First-principles data

Task: estimate the DFT-r2SCAN result for the (100) surface of CaPt2Ga2 (I4/mmm) (4.1 Å film).
Answer: surface energy 1.12 J/m²

Task: estimate the non-SCC DFTB (tight binding) result for the (11-20) face of Si5C3 (P3m1) (6.3 Å thin film).
Answer: surface energy 1.17 J/m²

Q: What does DFT-r2SCAN give for the (0001) face of Pd3Te2 (R32) (10.6 Å thin film)?
A: The surface energy is 1.06 J/m².

Task: estimate the DFT-HSE06 result for the (001) surface of Sr4Sn2Bi5 (P2/m) (9.9 Å film) (remark: doubtful: it includes the strain energy of another functional's geometry).
Answer: surface energy 0.42 J/m²

Q: What does DFT-r2SCAN give for the (001) surface of ScTi5Co6 (Immm) (18.9 Å film) (remark: doubtful)?
A: The surface energy is 2.43 J/m².

Task: estimate the DFT-PBEsol result for the (11-20) face of K4ZnSb2 (R-3m) (11.9 Å thin film).
Answer: surface energy 0.26 J/m²

Q: What does DFT-PBEsol give for the (010) face of SrNiF4 (Cmc21) (14.3 Å thin film) (remark: not the ground state)?
A: The surface energy is 0.38 J/m².

Q: What does DFT-PBEsol give for the (110) surface of TiV2Mo (Fm-3m) (6.5 Å film)?
A: The surface energy is 2.51 J/m².

Task: estimate the DFT-PBEsol result for the (010) face of PdAu6In2 (C2/m) (4.1 Å thin film) (remark: doubtful: the cells may differ in a second way, such as a distortion that only some of them made, so their differences needn't come from the stated change).
Answer: surface energy 1.09 J/m²

Q: What does r²SCAN+SOC give for the (110) face of LaZnSi (I41md) (7.5 Å thin film) (remark: doubtful: it includes the strain energy of another functional's geometry)?
A: The surface energy is 1.17 J/m².

Q: What does DFT-r2SCAN give for the (010) surface of Pb4SnSe2Te3 (Cm) (8.9 Å film)?
A: The surface energy is 0.25 J/m².

Q: What does r²SCAN+SOC give for the (001) surface of ZrPtGe (Pnma) (11.5 Å film)?
A: The surface energy is 2.18 J/m².